TlAgSe (space group P-62m) was studied in r2SCAN+rVV10, where its bulk modulus K equals 53 GPa. Within r2SCAN, WBeB (space group Pnma) is found to have a bulk modulus K of 273 GPa. Within r2SCAN, antiperovskite Ca₃PbO is found to have a bulk modulus K of 58 GPa. CsInTe₂ (space group No. 140) was studied in r2SCAN+rVV10, where its bulk modulus K equals 19 GPa. La2YZr2Si4 (space group P21/c) was studied in r2SCAN, where its bulk modulus K equals 93 GPa. Cs₃TlICl₅ (space group No. 216) was studied in r2SCAN, where its bulk modulus K equals 12 GPa. HoLuS₂ (space group No. 166) was studied in PBE, where its bulk modulus K equals 101 GPa. Within PBE, Na₂BeCl₄ (space group No. 11) is found to have a bulk modulus K of 18 GPa. Be₂(BO₃)Br (space group No. 167) was studied in r2SCAN, where its bulk modulus K equals 94 GPa. Within PBE, CeScSi-type GdTiGe is found to have a bulk modulus K of 81 GPa. Within PBE, AlB2-type ZrB₂ (space group No. 191) is found to have a bulk modulus K of 239 GPa. In the lab, ZrB2 (P6/mmm) shows a bulk modulus of 215 GPa (AlB2 type). Within r2SCAN, ZrIn (space group No. 123) is found to have a bulk modulus K of 101 GPa. Within r2SCAN, VCr₂B₂C (space group No. 65) (ISPIN = 1) is found to have a bulk modulus K of 315 GPa. Ta₅WC₄ (space group No. 194) was studied in r2SCAN, where its bulk modulus K equals 301 GPa. Within r2SCAN, Pd₃Pt₃Sn₂Si (space group No. 189) (ISPIN = 1) is found to have a bulk modulus K of 176 GPa. CaIn (space group No. 221) was studied in r2SCAN, where its bulk modulus K equals 38 GPa. Within PBE, Ni₃Be₄B₃ (space group No. 186) is found to have a bulk modulus K of 192 GPa. YbB₂C₂ (space group No. 127) was studied in r2SCAN, where its bulk modulus K equals 163 GPa. Within r2SCAN, HgPdS₂ (space group No. 14) is found to have a bulk modulus K of 50 GPa. LaPtIn4 (space group Cmcm) was studied in r2SCAN, where its bulk modulus K equals 77 GPa. Within r2SCAN, Hf₃Co₄Si₄ (space group No. 71) is found to have a bulk modulus K of 188 GPa. AlCr(BO3)2 (space group R-3) was studied in r2SCAN+U, where its bulk modulus K equals 221 GPa. TlMnCrO₄ (space group No. 59) was studied in r2SCAN+rVV10, where its bulk modulus K equals 94 GPa. Within r2SCAN, BaCu₂Se₂ (space group No. 139) (ISPIN = 1) is found to have a bulk modulus K of 62 GPa. quaternary Heusler CrFeCoGa (space group F-43m) was studied in r2SCAN, where its bulk modulus K equals 133 GPa. Within r2SCAN+rVV10, HgBO₂ (space group No. 14) is found to have a bulk modulus K of 34 GPa. LuCd₂Al (space group No. 225) was studied in r2SCAN, where its bulk modulus K equals 71 GPa. Within r2SCAN, Ta₂CP (space group No. 194) is found to have a bulk modulus K of 252 GPa. RbCuSb2Te4 (space group Cmcm) was studied in r2SCAN+rVV10, where its bulk modulus K equals 34 GPa. Within r2SCAN, ThGa₂ (space group No. 141) is found to have a bulk modulus K of 103 GPa. ScAlB₂O₆ (space group No. 15) was studied in r2SCAN, where its bulk modulus K equals 232 GPa. Within PBE, marcasite-type OsP2 (space group Pnnm) is found to have a bulk modulus K of 209 GPa.